Computed values

Formula; Symmetry; Method; Energy separation ΔE to the next valence band [eV]
UC10O2N2H10Cl4; P-1; r2SCAN+rVV10; 0.13
rhombohedral silver tantalum oxide Ag2Ta4O11; R-3c, #167; r²SCAN; 0.00